{"formula": "Y2CaO4", "sg": "Fd-3m", "xc": "r²SCAN", "static permittivity": 13}
{"formula": "Li2SiSSe2", "sg": "Cmc21", "xc": "GGA-PBEsol", "static permittivity": 8}
{"formula": "Mg4SiGeO8", "sg": "I-4", "xc": "GGA-PBEsol", "static permittivity": 11}
{"formula": "MgO2", "sg": "Pa-3", "case": "-1.5% biaxial strain in the (001) plane, other dimensions held", "xc": "GGA-PBEsol", "static permittivity": 6}